CuAgIn2S2Se2 in P1
functional: DFT-LDA
energy of mixing ΔE_mix (reference states: AgInSSe and CuInSSe, both in space group Cc): 3.629 meV/atom